Computed values

Q: What does r²SCAN+rVV10 give for adsorption system of SOCl₂ on hydroxylated HfO₂(-111) (monoclinic phase), 2.3 terminal and 2.3 bridging OH nm^-2 (molecular adsorbate, areal density 0.76 nm⁻²) (remark: partly dissociated, with a bond stretched by over 18%; at best metastable, as a reacted form is lower in r2SCAN+rVV10)?
A: The shortest Cl(adsorbate)-Hf(surface) bond length is 2.53 Å, the shortest S(adsorbate)-O(surface) bond length is 1.61 Å, the minimum H-bond length, surface O-H···O (H···acceptor distance) is 1.72 Å, the largest change in S–Cl bond distance upon adsorption is 0.460 Å and the largest change in S–O bond distance upon adsorption is 0.009 Å.